Relaxed structures from a DFT study of HCOOH adsorbed on bare hexagonal La2O3(0001)

They can include metastable forms and reference structures, such as a clean host or a free molecule. Learned potentials proposed many of the starting structures, and made any amorphous part.

A slab (CH2La36O56), relaxed in r2SCAN+rVV10 with the first 45 atoms held:
95
Lattice="11.7859 0 0 -5.893 10.2069 0 0 0 27" pbc="T T F"
O 1.963 1.134 5
O 5.891 1.134 5
O 9.82 1.134 5
O -0.001 4.536 5
O 3.927 4.536 5
O 7.856 4.536 5
O -1.966 7.938 5
O 1.963 7.938 5
O 5.891 7.938 5
La -0.001 2.267 5.603
La 3.928 2.267 5.603
La 7.856 2.267 5.603
La -1.965 5.67 5.603
La 1.963 5.67 5.603
La 5.892 5.67 5.603
La -3.93 9.072 5.603
La -0.001 9.072 5.603
La 3.928 9.072 5.603
O 3.926 0 7.106
O 7.855 0 7.106
O 11.784 0 7.106
O 1.962 3.402 7.106
O 5.891 3.402 7.106
O 9.819 3.402 7.106
O -0.002 6.805 7.106
O 3.926 6.805 7.106
O 7.855 6.805 7.106
La 1.96 1.131 8.585
La 5.888 1.131 8.585
La 9.817 1.131 8.585
La -0.005 4.533 8.585
La 3.924 4.533 8.585
La 7.853 4.533 8.585
La -1.969 7.936 8.585
La 1.96 7.936 8.585
La 5.888 7.936 8.585
O -0.004 2.265 9.241
O 3.924 2.265 9.241
O 7.853 2.265 9.241
O -1.968 5.668 9.241
O 1.96 5.668 9.241
O 5.889 5.668 9.241
O -3.933 9.07 9.241
O -0.004 9.07 9.241
O 3.924 9.07 9.241
O 5.871 1.112 11.023
O 9.855 1.111 11.045
O 1.953 1.154 11.014
O -0.009 4.528 11.03
O 7.852 4.562 11.026
O -1.949 7.926 11.011
O 1.959 7.941 11.03
O 5.87 7.926 11.015
O 3.924 4.536 11.056
La 0.002 2.276 11.675
La 3.93 2.251 11.683
La 7.85 2.267 11.703
La -1.973 5.676 11.687
La 1.947 5.674 11.668
La 5.898 5.669 11.683
La -3.927 9.07 11.69
La -0.016 9.069 11.689
La 3.919 9.058 11.674
O 7.877 0.049 13.146
O 5.95 3.348 13.118
O 9.759 3.374 13.139
O 0 6.786 13.137
O 1.934 3.39 13.164
O 3.913 6.838 13.164
O -3.923 6.934 13.192
O -2.061 10.159 13.176
O -5.709 10.091 13.285
La 0 4.548 14.629
La 3.891 4.549 14.591
La 1.959 7.926 14.632
La 5.869 1.13 14.71
La 9.786 1.136 14.687
La 1.945 1.242 14.699
La 7.851 4.53 14.71
La -1.932 7.901 14.706
La 5.801 7.888 14.694
O -0.054 2.319 15.239
O 3.941 2.338 15.191
O -1.94 5.621 15.216
O 5.841 5.609 15.163
O 0.044 9.06 15.196
O 7.844 2.262 15.333
O 1.955 5.671 15.266
O 3.864 9.076 15.271
O -2.885 9.739 16.134
O -4.001 7.799 16.179
O -5.176 9.794 16.426
C -3.839 9.009 16.728
H -5.675 9.938 17.235
H -3.785 9.006 17.83

A slab (CH2La36O56), relaxed in r2SCAN+rVV10 with the first 45 atoms held:
95
Lattice="11.7859 0 0 -5.893 10.2069 0 0 0 27" pbc="T T F"
O 1.963 1.134 5
O 5.891 1.134 5
O 9.82 1.134 5
O -0.001 4.536 5
O 3.927 4.536 5
O 7.856 4.536 5
O -1.966 7.938 5
O 1.963 7.938 5
O 5.891 7.938 5
La -0.001 2.267 5.603
La 3.928 2.267 5.603
La 7.856 2.267 5.603
La -1.965 5.67 5.603
La 1.963 5.67 5.603
La 5.892 5.67 5.603
La -3.93 9.072 5.603
La -0.001 9.072 5.603
La 3.928 9.072 5.603
O 3.926 0 7.106
O 7.855 0 7.106
O 11.784 0 7.106
O 1.962 3.402 7.106
O 5.891 3.402 7.106
O 9.819 3.402 7.106
O -0.002 6.805 7.106
O 3.926 6.805 7.106
O 7.855 6.805 7.106
La 1.96 1.131 8.585
La 5.888 1.131 8.585
La 9.817 1.131 8.585
La -0.005 4.533 8.585
La 3.924 4.533 8.585
La 7.853 4.533 8.585
La -1.969 7.936 8.585
La 1.96 7.936 8.585
La 5.888 7.936 8.585
O -0.004 2.265 9.241
O 3.924 2.265 9.241
O 7.853 2.265 9.241
O -1.968 5.668 9.241
O 1.96 5.668 9.241
O 5.889 5.668 9.241
O -3.933 9.07 9.241
O -0.004 9.07 9.241
O 3.924 9.07 9.241
O 1.952 1.106 11.003
O 0.03 4.563 10.996
O 3.873 4.56 10.985
O 1.971 7.897 10.994
O -1.973 7.955 11.041
O 5.924 7.957 11.046
O 5.899 1.124 11.098
O 9.778 1.145 11.091
O 7.857 4.496 11.069
La 0.001 2.289 11.682
La 3.899 2.299 11.667
La 5.873 5.649 11.71
La -1.957 5.66 11.687
La 1.96 5.671 11.682
La 0.033 9.034 11.674
La 3.92 9.049 11.68
La -3.923 9.081 11.674
La 7.829 2.27 11.755
O 5.564 3.511 13.078
O 2.008 9.928 13.124
O 3.892 0.052 13.227
O 1.863 3.258 13.23
O -1.729 3.543 13.197
O -3.877 6.727 13.232
O -0.032 6.803 13.167
O 4.059 6.839 13.167
O 0 0.17 13.263
O 7.734 2.244 14.476
La 5.751 1.076 14.578
La 9.779 1.078 14.602
La 1.984 1.11 14.69
La 4.019 4.507 14.717
La 0.038 4.628 14.668
La -1.968 7.947 14.668
La 5.903 7.876 14.713
La 1.986 7.978 14.685
La 8.033 4.544 14.806
O 2.039 5.694 15.118
O -3.942 9.06 15.262
O -0.006 9.083 15.289
O 3.958 9.071 15.322
O 3.921 2.24 15.361
O 5.988 5.626 15.365
O -1.902 5.778 15.394
O 0.068 2.21 15.76
O 9.735 2.758 16.367
C -0.777 2.665 16.79
O -0.265 3.998 17.156
H -1.056 4.521 17.351
H -0.652 2.034 17.684

A slab (CH2La36O56), relaxed in r2SCAN+rVV10 with the first 45 atoms held:
95
Lattice="11.7859 0 0 -5.893 10.2069 0 0 0 27" pbc="T T F"
O 1.963 1.134 5
O 5.891 1.134 5
O 9.82 1.134 5
O -0.001 4.536 5
O 3.927 4.536 5
O 7.856 4.536 5
O -1.966 7.938 5
O 1.963 7.938 5
O 5.891 7.938 5
La -0.001 2.267 5.603
La 3.928 2.267 5.603
La 7.856 2.267 5.603
La -1.965 5.67 5.603
La 1.963 5.67 5.603
La 5.892 5.67 5.603
La -3.93 9.072 5.603
La -0.001 9.072 5.603
La 3.928 9.072 5.603
O 3.926 0 7.106
O 7.855 0 7.106
O 11.784 0 7.106
O 1.962 3.402 7.106
O 5.891 3.402 7.106
O 9.819 3.402 7.106
O -0.002 6.805 7.106
O 3.926 6.805 7.106
O 7.855 6.805 7.106
La 1.96 1.131 8.585
La 5.888 1.131 8.585
La 9.817 1.131 8.585
La -0.005 4.533 8.585
La 3.924 4.533 8.585
La 7.853 4.533 8.585
La -1.969 7.936 8.585
La 1.96 7.936 8.585
La 5.888 7.936 8.585
O -0.004 2.265 9.241
O 3.924 2.265 9.241
O 7.853 2.265 9.241
O -1.968 5.668 9.241
O 1.96 5.668 9.241
O 5.889 5.668 9.241
O -3.933 9.07 9.241
O -0.004 9.07 9.241
O 3.924 9.07 9.241
O 9.823 1.106 11.003
O -0.039 4.563 10.996
O 7.903 4.56 10.985
O -1.981 7.897 10.993
O 1.965 7.954 11.042
O 5.854 7.957 11.045
O 1.998 1.145 11.092
O 5.877 1.125 11.097
O 3.918 4.495 11.07
La -0.012 2.29 11.682
La 7.877 2.3 11.667
La 5.904 5.649 11.709
La -1.969 5.671 11.685
La 1.946 5.659 11.687
La -3.928 9.048 11.68
La -0.042 9.034 11.674
La 3.915 9.081 11.672
La 3.947 2.269 11.754
O 6.21 3.513 13.079
O -2.015 9.93 13.124
O 7.88 0.051 13.227
O -1.877 3.261 13.227
O 1.714 3.539 13.201
O 3.872 6.725 13.231
O 0.02 6.805 13.165
O 7.719 6.838 13.165
O -0.011 0.168 13.26
O 4.039 2.247 14.481
La 1.995 1.08 14.598
La 6.021 1.076 14.578
La 9.788 1.109 14.685
La 7.759 4.507 14.717
La -0.044 4.627 14.676
La 1.956 7.949 14.663
La 5.873 7.877 14.712
La -1.996 7.978 14.686
La 3.747 4.549 14.802
O -2.046 5.694 15.12
O -3.968 9.073 15.319
O -0.005 9.083 15.291
O 3.93 9.06 15.259
O 7.853 2.24 15.359
O 5.79 5.628 15.366
O 1.892 5.78 15.384
O -0.087 2.201 15.759
O 2.026 2.751 16.375
C 0.753 2.648 16.793
O 0.227 3.977 17.164
H 1.003 4.49 17.43
H 0.627 2.012 17.684

A slab (CH2La36O56), relaxed in r2SCAN+rVV10 with the first 45 atoms held:
95
Lattice="11.7859 0 0 -5.893 10.2069 0 0 0 27" pbc="T T F"
O 1.963 1.134 5
O 5.891 1.134 5
O 9.82 1.134 5
O -0.001 4.536 5
O 3.927 4.536 5
O 7.856 4.536 5
O -1.966 7.938 5
O 1.963 7.938 5
O 5.891 7.938 5
La -0.001 2.267 5.603
La 3.928 2.267 5.603
La 7.856 2.267 5.603
La -1.965 5.67 5.603
La 1.963 5.67 5.603
La 5.892 5.67 5.603
La -3.93 9.072 5.603
La -0.001 9.072 5.603
La 3.928 9.072 5.603
O 3.926 0 7.106
O 7.855 0 7.106
O 11.784 0 7.106
O 1.962 3.402 7.106
O 5.891 3.402 7.106
O 9.819 3.402 7.106
O -0.002 6.805 7.106
O 3.926 6.805 7.106
O 7.855 6.805 7.106
La 1.96 1.131 8.585
La 5.888 1.131 8.585
La 9.817 1.131 8.585
La -0.005 4.533 8.585
La 3.924 4.533 8.585
La 7.853 4.533 8.585
La -1.969 7.936 8.585
La 1.96 7.936 8.585
La 5.888 7.936 8.585
O -0.004 2.265 9.241
O 3.924 2.265 9.241
O 7.853 2.265 9.241
O -1.968 5.668 9.241
O 1.96 5.668 9.241
O 5.889 5.668 9.241
O -3.933 9.07 9.241
O -0.004 9.07 9.241
O 3.924 9.07 9.241
O 9.78 1.133 10.992
O 5.909 1.16 10.989
O 0.015 4.546 11.013
O 3.897 4.536 11.037
O 7.856 4.485 10.99
O 1.968 1.094 11.068
O 1.951 7.929 11.058
O -1.973 7.951 11.086
O 5.913 7.966 11.072
La -0.028 2.255 11.679
La 3.939 2.26 11.679
La 7.855 2.258 11.682
La -1.992 5.639 11.661
La 1.963 5.666 11.666
La 5.905 5.668 11.709
La -3.926 9.06 11.75
La -0.002 9.126 11.672
La 3.929 9.088 11.697
O 4.104 0.155 13.112
O 7.905 6.513 13.089
O 7.835 0.027 13.156
O 11.594 0.164 13.178
O -1.835 3.371 13.226
O 5.831 3.473 13.188
O -0.042 6.759 13.224
O 3.967 6.796 13.186
O 1.819 3.308 13.251
La 2.002 1.135 14.621
La -0.004 4.585 14.646
La -1.875 7.852 14.586
La 1.914 7.913 14.626
O -3.861 8.995 14.595
La 5.858 1.14 14.683
La 9.74 1.087 14.707
La 3.964 4.571 14.706
La 7.831 4.596 14.7
La 5.808 8.051 14.805
O 7.82 2.302 15.217
O 1.968 5.667 15.248
O 3.789 9.035 15.225
O 3.906 2.283 15.315
O -0.021 9.065 15.276
O -1.957 5.669 15.353
O 5.88 5.753 15.366
O 0.037 2.474 15.809
O 0.386 0.305 16.302
C -0.005 1.476 16.806
O 10.372 1.34 17.232
H 10.105 2.18 17.625
H 0.557 1.81 17.696

A slab (CH2La36O56), relaxed in r2SCAN+rVV10 with the first 45 atoms held:
95
Lattice="11.7859 0 0 -5.893 10.2069 0 0 0 27" pbc="T T F"
O 1.963 1.134 5
O 5.891 1.134 5
O 9.82 1.134 5
O -0.001 4.536 5
O 3.927 4.536 5
O 7.856 4.536 5
O -1.966 7.938 5
O 1.963 7.938 5
O 5.891 7.938 5
La -0.001 2.267 5.603
La 3.928 2.267 5.603
La 7.856 2.267 5.603
La -1.965 5.67 5.603
La 1.963 5.67 5.603
La 5.892 5.67 5.603
La -3.93 9.072 5.603
La -0.001 9.072 5.603
La 3.928 9.072 5.603
O 3.926 0 7.106
O 7.855 0 7.106
O 11.784 0 7.106
O 1.962 3.402 7.106
O 5.891 3.402 7.106
O 9.819 3.402 7.106
O -0.002 6.805 7.106
O 3.926 6.805 7.106
O 7.855 6.805 7.106
La 1.96 1.131 8.585
La 5.888 1.131 8.585
La 9.817 1.131 8.585
La -0.005 4.533 8.585
La 3.924 4.533 8.585
La 7.853 4.533 8.585
La -1.969 7.936 8.585
La 1.96 7.936 8.585
La 5.888 7.936 8.585
O -0.004 2.265 9.241
O 3.924 2.265 9.241
O 7.853 2.265 9.241
O -1.968 5.668 9.241
O 1.96 5.668 9.241
O 5.889 5.668 9.241
O -3.933 9.07 9.241
O -0.004 9.07 9.241
O 3.924 9.07 9.241
O 1.941 1.103 10.997
O 5.923 1.137 11.035
O 7.828 4.51 11.024
O 5.929 7.944 10.981
O -2.016 7.96 10.987
O 9.814 1.145 11.051
O 0.046 4.527 11.114
O 3.893 4.554 11.055
O 1.96 7.92 11.088
La 0.018 2.239 11.706
La 3.91 2.248 11.689
La 7.869 2.281 11.659
La -1.978 5.679 11.7
La 5.877 5.688 11.683
La 3.977 9.048 11.669
La -3.943 9.08 11.695
La -0.053 9.051 11.658
La 1.978 5.685 11.752
O 4.158 6.918 13.091
O -0.274 6.958 13.116
O 5.866 10.177 13.137
O 3.992 0.076 13.208
O -1.998 3.478 13.166
O 7.852 6.704 13.19
O 1.942 10.169 13.221
O 2.12 3.101 13.255
O 5.704 3.367 13.27
O 1.954 5.755 14.482
La 5.967 1.069 14.59
La 9.781 1.1 14.625
La 1.959 8.051 14.579
La -0.035 4.49 14.698
La 3.914 4.51 14.69
La 7.856 4.557 14.703
La -1.939 7.91 14.702
La 5.865 7.901 14.681
La 1.895 1.119 14.781
O -0.118 2.228 15.15
O 7.854 2.269 15.218
O -3.938 9.043 15.183
O 5.84 5.639 15.333
O 0.023 9.07 15.335
O 3.911 9.06 15.306
O -1.952 5.638 15.371
O 4.126 2.209 15.671
O 1.83 3.915 16.545
H 3.781 2.114 16.57
O 1.951 1.811 17.306
C 1.679 3.021 17.434
H 1.276 3.355 18.409

A slab (CH2La36O56), relaxed in r2SCAN+rVV10 with the first 45 atoms held:
95
Lattice="11.7859 0 0 -5.893 10.2069 0 0 0 27" pbc="T T F"
O 1.963 1.134 5
O 5.891 1.134 5
O 9.82 1.134 5
O -0.001 4.536 5
O 3.927 4.536 5
O 7.856 4.536 5
O -1.966 7.938 5
O 1.963 7.938 5
O 5.891 7.938 5
La -0.001 2.267 5.603
La 3.928 2.267 5.603
La 7.856 2.267 5.603
La -1.965 5.67 5.603
La 1.963 5.67 5.603
La 5.892 5.67 5.603
La -3.93 9.072 5.603
La -0.001 9.072 5.603
La 3.928 9.072 5.603
O 3.926 0 7.106
O 7.855 0 7.106
O 11.784 0 7.106
O 1.962 3.402 7.106
O 5.891 3.402 7.106
O 9.819 3.402 7.106
O -0.002 6.805 7.106
O 3.926 6.805 7.106
O 7.855 6.805 7.106
La 1.96 1.131 8.585
La 5.888 1.131 8.585
La 9.817 1.131 8.585
La -0.005 4.533 8.585
La 3.924 4.533 8.585
La 7.853 4.533 8.585
La -1.969 7.936 8.585
La 1.96 7.936 8.585
La 5.888 7.936 8.585
O -0.004 2.265 9.241
O 3.924 2.265 9.241
O 7.853 2.265 9.241
O -1.968 5.668 9.241
O 1.96 5.668 9.241
O 5.889 5.668 9.241
O -3.933 9.07 9.241
O -0.004 9.07 9.241
O 3.924 9.07 9.241
O 9.799 1.128 11.001
O 5.917 1.16 10.964
O 0.026 4.531 11.048
O 3.915 4.549 11.01
O 7.837 4.485 10.971
O 1.949 1.099 11.078
O 1.971 7.932 11.063
O -1.991 7.958 11.112
O 5.892 7.959 11.097
La -0.031 2.253 11.687
La 3.94 2.264 11.689
La 7.862 2.259 11.678
La -2.007 5.628 11.681
La 1.978 5.662 11.663
La 5.912 5.655 11.687
La 0 9.129 11.665
La 3.921 9.101 11.709
La -3.944 9.067 11.764
O 7.751 0.042 13.142
O -1.958 3.419 13.141
O 7.862 6.457 13.099
O 4.192 0.239 13.173
O 11.617 0.152 13.168
O 3.949 6.714 13.222
O -0.036 6.811 13.225
O 2.075 3.344 13.266
O 5.779 3.401 13.253
O -3.858 8.99 14.433
La -1.852 7.864 14.598
La 1.912 7.907 14.64
La 1.854 1.121 14.663
La 5.964 1.087 14.66
La 9.847 1.14 14.736
La -0.006 4.545 14.679
La 3.939 4.635 14.661
La 7.846 4.569 14.715
La 5.819 7.964 14.732
O 3.811 9.05 15.133
O -0.016 2.334 15.279
O 7.878 2.274 15.265
O -1.953 5.673 15.346
O 1.957 5.67 15.297
O 0.005 9.054 15.332
O 5.879 5.725 15.371
O 3.954 2.305 15.668
H 3.75 2.091 16.588
O -5.561 9.677 16.62
O 2.196 0.589 17.123
C -4.665 10.056 17.422
H -4.74 9.71 18.469
